Computed values

crystal & space group & system & theory & computed minimum vertical band gap [eV] \\
\hline
Cu2SiS2Se & #44 & - & v2-sregTM & 0.494 \\
HfSSe & P3m1 & -4.5% biaxial strain in the (0001) plane & evGW@r2SCAN & 2.268 \\
K2SF6 & #225 & - & r²SCAN & 4.111 \\
Al5PBi2Sb2 & #160 & +0.8% biaxial strain in the (0001) plane & HSE & 0.386 \\